{"compound": "Ni5Al3", "space_group": "Cmmm", "system": "O at a vacancy of Ni near Ni on Al's site, replacing one 2b Al atom, with the a axis shorter than b", "method": "PBEsol", "remark": "not checked against measurements; probably only metastable against splitting into two defects; it's magnetic in only some functionals", "formation energy relative to that of off-center O on Al's site, at the 2b Al site [eV]": -0.65}